Calculated properties

formula  symmetry  case  theory  remark  result
ZrGa2-type Al2Ti  -  top-surface normal (001), J ∥ [100], single crystal, p = 0, b > a setting  r2SCAN + a Boltzmann size-effect model  not checked against measurements; its bulk resistivity comes from a calculation that missed its lab check  electrical resistivity as a 5 nm thin film at 295 K 20.9 uOhm cm; electrical resistivity as a 10 nm thin film at 295 K 16.6 uOhm cm; electrical resistivity as a 20 nm thin film at 295 K 14.2 uOhm cm
SrCu2Si2  I4/mmm  averaged over orientations, single crystal with fully diffuse surfaces  PBEsol + a Boltzmann size-effect model  not checked against measurements; its bulk resistivity comes from a calculation that missed its lab check  electrical resistivity as a 5 nm thin film at 295 K 21.2 uOhm cm; electrical resistivity as a 10 nm thin film at 295 K 15.7 uOhm cm; electrical resistivity as a 20 nm thin film at 295 K 12.7 uOhm cm; electrical resistivity as a 50 nm thin film at 295 K 10.8 uOhm cm
TiSi2-type titanium digermanide  -  (100)-oriented top face, current direction [011], single-crystalline, specularity p = 0, setting with a < b < c  r2SCAN + a Boltzmann size-effect model  not checked against measurements; its bulk resistivity comes from a calculation that missed its lab check  electrical resistivity as a 5 nm thin film at 295 K 31.5 uOhm cm; electrical resistivity as a 10 nm thin film at 295 K 22.8 uOhm cm; electrical resistivity as a 20 nm thin film at 295 K 18.3 uOhm cm
YNi2Si2  I4/mmm  monocrystalline with (111) top facet, current flow along [1-10], zero surface specularity  r2SCAN + a Boltzmann size-effect model  not checked against measurements; its bulk resistivity comes from a calculation that missed its lab check  electrical resistivity as a 5 nm thin film at 295 K 31.0 uOhm cm; electrical resistivity as a 10 nm thin film at 295 K 26.0 uOhm cm; electrical resistivity as a 20 nm thin film at 295 K 23.4 uOhm cm
SrAg2Ge2  I4/mmm  monocrystalline with (100) top facet, current flow along [010], zero surface specularity  r2SCAN + a Boltzmann size-effect model  not checked against measurements; its bulk resistivity comes from a calculation that missed its lab check  electrical resistivity as a 5 nm thin film at 295 K 31.2 uOhm cm; electrical resistivity as a 10 nm thin film at 295 K 23.5 uOhm cm; electrical resistivity as a 20 nm thin film at 295 K 19.3 uOhm cm
VRh3  Pm-3m  Fuchs–Sondheimer p = 0, no grain-boundary scattering, averaged over orientations  RPBE + a Boltzmann size-effect model  not checked against measurements; its bulk resistivity comes from a calculation that missed its lab check  electrical resistivity as a 5 nm thin film at 295 K 21.2 uOhm cm; electrical resistivity as a 10 nm thin film at 295 K 16.7 uOhm cm; electrical resistivity as a 20 nm thin film at 295 K 14.3 uOhm cm; electrical resistivity as a 50 nm thin film at 295 K 12.8 uOhm cm
HfNi2Si2  I4/mmm  single-crystalline, (001) top surface, in-plane current with I ⟂ [100], specularity parameter p = 0 at all surfaces  r2SCAN + a Boltzmann size-effect model  not checked against measurements; its bulk resistivity comes from a calculation that missed its lab check  electrical resistivity as a 5 nm thin film at 295 K 28.0 uOhm cm; electrical resistivity as a 10 nm thin film at 295 K 22.3 uOhm cm; electrical resistivity as a 20 nm thin film at 295 K 18.9 uOhm cm
D022 VNi3  I4/mmm  Fuchs–Sondheimer p = 0, no grain-boundary scattering, averaged over orientations  PBEsol + a Boltzmann size-effect model  not checked against measurements; its bulk resistivity comes from a calculation that missed its lab check  electrical resistivity as a 5 nm thin film at 295 K 25.3 uOhm cm; electrical resistivity as a 10 nm thin film at 295 K 19.6 uOhm cm; electrical resistivity as a 20 nm thin film at 295 K 16.6 uOhm cm; electrical resistivity as a 50 nm thin film at 295 K 14.8 uOhm cm
L12 MgAg3  Pm-3m  (111) top surface, current in that plane and perpendicular to [10-1], single crystal with fully diffuse surfaces  r2SCAN + a Boltzmann size-effect model  not checked against measurements; its bulk resistivity comes from a calculation that missed its lab check  electrical resistivity as a 5 nm thin film at 295 K 10.5 uOhm cm; electrical resistivity as a 10 nm thin film at 295 K 6.94 uOhm cm; electrical resistivity as a 20 nm thin film at 295 K 5.01 uOhm cm
NbS  P-6m2  (10-10) top surface, current along [-12-10], single crystal with fully diffuse surfaces  r2SCAN + a Boltzmann size-effect model  not checked against measurements; its bulk resistivity comes from a calculation that missed its lab check  electrical resistivity as a 5 nm thin film at 295 K 31.8 uOhm cm; electrical resistivity as a 10 nm thin film at 295 K 27.3 uOhm cm; electrical resistivity as a 20 nm thin film at 295 K 25.1 uOhm cm
rock-salt hafnium nitride  -  monocrystalline with (111) top facet, current flow along [10-1], zero surface specularity  r2SCAN + a Boltzmann size-effect model  not checked against measurements; its bulk resistivity comes from a calculation that missed its lab check  electrical resistivity as a 5 nm thin film at 295 K 22.3 uOhm cm; electrical resistivity as a 10 nm thin film at 295 K 18.6 uOhm cm; electrical resistivity as a 20 nm thin film at 295 K 16.8 uOhm cm
CuAu3  Pm-3m  (001) top surface, current in that plane and perpendicular to [100], single crystal with fully diffuse surfaces  r2SCAN + a Boltzmann size-effect model  not checked against measurements; its bulk resistivity comes from a calculation that missed its lab check  electrical resistivity as a 5 nm thin film at 295 K 13.1 uOhm cm; electrical resistivity as a 10 nm thin film at 295 K 9.60 uOhm cm; electrical resistivity as a 20 nm thin film at 295 K 7.40 uOhm cm
ScPd  Pm-3m  Fuchs–Sondheimer p = 0, no grain-boundary scattering, averaged over orientations  RPBE + a Boltzmann size-effect model  not checked against measurements; its bulk resistivity comes from a calculation that missed its lab check; the phonons aren't converged  electrical resistivity as a 5 nm thin film at 295 K 18.7 uOhm cm; electrical resistivity as a 10 nm thin film at 295 K 14.5 uOhm cm; electrical resistivity as a 20 nm thin film at 295 K 12.3 uOhm cm; electrical resistivity as a 50 nm thin film at 295 K 11.1 uOhm cm
LiPdIn2  Fm-3m  monocrystalline with (110) top facet, current flow along [1-10], zero surface specularity  r2SCAN + a Boltzmann size-effect model  not checked against measurements; its bulk resistivity comes from a calculation that missed its lab check  electrical resistivity as a 5 nm thin film at 295 K 21.8 uOhm cm; electrical resistivity as a 10 nm thin film at 295 K 16.1 uOhm cm; electrical resistivity as a 20 nm thin film at 295 K 12.9 uOhm cm
LaPd2Si2  I4/mmm  (110) top surface, current in that plane and perpendicular to [1-11], single crystal with fully diffuse surfaces  r2SCAN + a Boltzmann size-effect model  not checked against measurements; its bulk resistivity comes from a calculation that missed its lab check  electrical resistivity as a 5 nm thin film at 295 K 32.4 uOhm cm; electrical resistivity as a 10 nm thin film at 295 K 26.7 uOhm cm; electrical resistivity as a 20 nm thin film at 295 K 23.7 uOhm cm
CrB-type HfAl  -  Fuchs–Sondheimer p = 0, no grain-boundary scattering, averaged over orientations  r2SCAN + a Boltzmann size-effect model  not checked against measurements; its bulk resistivity comes from a calculation that missed its lab check  electrical resistivity as a 5 nm thin film at 295 K 48.8 uOhm cm; electrical resistivity as a 10 nm thin film at 295 K 39.9 uOhm cm; electrical resistivity as a 20 nm thin film at 295 K 35.5 uOhm cm; electrical resistivity as a 50 nm thin film at 295 K 33.0 uOhm cm
α-NbPd3  -  monocrystalline with (111) top facet, current flow along [1-10], zero surface specularity  r2SCAN + a Boltzmann size-effect model  not checked against measurements; its bulk resistivity comes from a calculation that missed its lab check  electrical resistivity as a 5 nm thin film at 295 K 25.5 uOhm cm; electrical resistivity as a 10 nm thin film at 295 K 18.5 uOhm cm; electrical resistivity as a 20 nm thin film at 295 K 14.8 uOhm cm
Heusler LiAg2In  Fm-3m  Fuchs–Sondheimer p = 0, no grain-boundary scattering, averaged over orientations  RPBE + a Boltzmann size-effect model  not checked against measurements; its bulk resistivity comes from a calculation that missed its lab check  electrical resistivity as a 5 nm thin film at 295 K 18.3 uOhm cm; electrical resistivity as a 10 nm thin film at 295 K 13.7 uOhm cm; electrical resistivity as a 20 nm thin film at 295 K 11.3 uOhm cm; electrical resistivity as a 50 nm thin film at 295 K 9.80 uOhm cm
NiAs-type rhodium monotelluride  -  monocrystalline with (10-11) top facet, current flow along [-12-10], zero surface specularity  r2SCAN + a Boltzmann size-effect model  not checked against measurements; its bulk resistivity comes from a calculation that missed its lab check  electrical resistivity as a 5 nm thin film at 295 K 41.3 uOhm cm; electrical resistivity as a 10 nm thin film at 295 K 34.3 uOhm cm; electrical resistivity as a 20 nm thin film at 295 K 31.0 uOhm cm
Heusler Ni2HfAl  Fm-3m  Fuchs–Sondheimer p = 0, no grain-boundary scattering, averaged over orientations  PBEsol + a Boltzmann size-effect model  not checked against measurements; its bulk resistivity comes from a calculation that missed its lab check  electrical resistivity as a 5 nm thin film at 295 K 46.0 uOhm cm; electrical resistivity as a 10 nm thin film at 295 K 40.5 uOhm cm; electrical resistivity as a 20 nm thin film at 295 K 38.0 uOhm cm; electrical resistivity as a 50 nm thin film at 295 K 36.5 uOhm cm
CuS2  Pnnm  (001) top surface, current in that plane and perpendicular to [100], single crystal with fully diffuse surfaces  r2SCAN + a Boltzmann size-effect model  not checked against measurements; its bulk resistivity comes from a calculation that missed its lab check  electrical resistivity as a 5 nm thin film at 295 K 37.1 uOhm cm; electrical resistivity as a 10 nm thin film at 295 K 31.3 uOhm cm; electrical resistivity as a 20 nm thin film at 295 K 28.6 uOhm cm
D019 Al3Y  P63/mmc  (10-11) top surface, current in that plane and perpendicular to [-12-10], single crystal with fully diffuse surfaces  r2SCAN + a Boltzmann size-effect model  not checked against measurements; its bulk resistivity comes from a calculation that missed its lab check  electrical resistivity as a 5 nm thin film at 295 K 39.8 uOhm cm; electrical resistivity as a 10 nm thin film at 295 K 29.1 uOhm cm; electrical resistivity as a 20 nm thin film at 295 K 23.1 uOhm cm
half-Heusler MgCuSn  -  Fuchs–Sondheimer p = 0, no grain-boundary scattering, averaged over orientations  RPBE + a Boltzmann size-effect model  not checked against measurements; its bulk resistivity comes from a calculation that missed its lab check  electrical resistivity as a 5 nm thin film at 295 K 16.8 uOhm cm; electrical resistivity as a 10 nm thin film at 295 K 12.0 uOhm cm; electrical resistivity as a 20 nm thin film at 295 K 9.38 uOhm cm; electrical resistivity as a 50 nm thin film at 295 K 7.71 uOhm cm
LiCu2Si  Fm-3m  single-crystalline, (110) top surface, in-plane current with I ⟂ [1-10], specularity parameter p = 0 at all surfaces  r2SCAN + a Boltzmann size-effect model  not checked against measurements; its bulk resistivity comes from a calculation that missed its lab check  electrical resistivity as a 5 nm thin film at 295 K 12.4 uOhm cm; electrical resistivity as a 10 nm thin film at 295 K 9.22 uOhm cm; electrical resistivity as a 20 nm thin film at 295 K 7.39 uOhm cm
B2 PdCu  Pm-3m  Fuchs–Sondheimer p = 0, no grain-boundary scattering, averaged over orientations  r2SCAN + a Boltzmann size-effect model  not checked against measurements; its bulk resistivity comes from a calculation that missed its lab check  electrical resistivity as a 5 nm thin film at 295 K 13.2 uOhm cm; electrical resistivity as a 10 nm thin film at 295 K 8.81 uOhm cm; electrical resistivity as a 20 nm thin film at 295 K 6.37 uOhm cm; electrical resistivity as a 50 nm thin film at 295 K 4.77 uOhm cm
Mg2Ni3Si Laves phase  -  single-crystalline, (10-10) top surface, in-plane current with I ⟂ [-12-10], specularity parameter p = 0 at all surfaces  r2SCAN + a Boltzmann size-effect model  not checked against measurements; its bulk resistivity comes from a calculation that missed its lab check  electrical resistivity as a 5 nm thin film at 295 K 14.6 uOhm cm; electrical resistivity as a 10 nm thin film at 295 K 10.6 uOhm cm; electrical resistivity as a 20 nm thin film at 295 K 8.61 uOhm cm
LuRh3B2  P6/mmm  single-crystalline, (10-10) top surface, in-plane current with I ⟂ [0001], specularity parameter p = 0 at all surfaces  r2SCAN + a Boltzmann size-effect model  not checked against measurements; its bulk resistivity comes from a calculation that missed its lab check  electrical resistivity as a 5 nm thin film at 295 K 115 uOhm cm; electrical resistivity as a 10 nm thin film at 295 K 102 uOhm cm; electrical resistivity as a 20 nm thin film at 295 K 95.2 uOhm cm
LuPdAl  P-62m  (11-20) top surface, current in that plane and perpendicular to [0001], single crystal with fully diffuse surfaces  PBEsol + a Boltzmann size-effect model  not checked against measurements; its bulk resistivity comes from a calculation that missed its lab check; the lattice has imaginary phonons at 295 K in one or more functionals  electrical resistivity as a 5 nm thin film at 295 K 58.9 uOhm cm; electrical resistivity as a 10 nm thin film at 295 K 48.5 uOhm cm; electrical resistivity as a 20 nm thin film at 295 K 43.3 uOhm cm
dinickel boride  I4/mcm  single-crystalline, (110) top surface, in-plane current with I ⟂ [1-11], specularity parameter p = 0 at all surfaces  r2SCAN + a Boltzmann size-effect model  not checked against measurements; its bulk resistivity comes from a calculation that missed its lab check  electrical resistivity as a 5 nm thin film at 295 K 13.5 uOhm cm; electrical resistivity as a 10 nm thin film at 295 K 10.4 uOhm cm; electrical resistivity as a 20 nm thin film at 295 K 8.67 uOhm cm
B2 ScRu  Pm-3m  Fuchs–Sondheimer p = 0, no grain-boundary scattering, averaged over orientations  PBEsol + a Boltzmann size-effect model  not checked against measurements; its bulk resistivity comes from a calculation that missed its lab check  electrical resistivity as a 5 nm thin film at 295 K 15.0 uOhm cm; electrical resistivity as a 10 nm thin film at 295 K 11.5 uOhm cm; electrical resistivity as a 20 nm thin film at 295 K 9.74 uOhm cm; electrical resistivity as a 50 nm thin film at 295 K 8.71 uOhm cm
calcium nickel nitride  P4_2/mmc  monocrystalline with (001) top facet, current flow along [100], zero surface specularity  r2SCAN + a Boltzmann size-effect model  not checked against measurements; its bulk resistivity comes from a calculation that missed its lab check  electrical resistivity as a 5 nm thin film at 295 K 3.61 uOhm cm; electrical resistivity as a 10 nm thin film at 295 K 3.18 uOhm cm; electrical resistivity as a 20 nm thin film at 295 K 2.94 uOhm cm
Ta3B2  P4/mbm  single-crystalline, (111) top surface, in-plane current with I ⟂ [10-1], specularity parameter p = 0 at all surfaces  r2SCAN + a Boltzmann size-effect model  not checked against measurements; its bulk resistivity comes from a calculation that missed its lab check  electrical resistivity as a 5 nm thin film at 295 K 28.0 uOhm cm; electrical resistivity as a 10 nm thin film at 295 K 19.6 uOhm cm; electrical resistivity as a 20 nm thin film at 295 K 15.0 uOhm cm